Computed values

Calculations on Pt2Si3(0001) on top of Ni3B(010) with r²SCAN+rVV10 yield a work per unit area to separate the interface into two free surfaces of 4.82 J/m2, a minimum interfacial distance of 2.17 Å and a V_CPD of -0.81 eV.
With r²SCAN+rVV10, we obtain for F-43m ZnS(110) on Cmcm BaZnOS(010) a work per unit area to separate the interface into two free surfaces of 0.32 J/m2, a minimum interfacial distance of 2.44 Å and an interfacial dipole shift of 0.73 eV.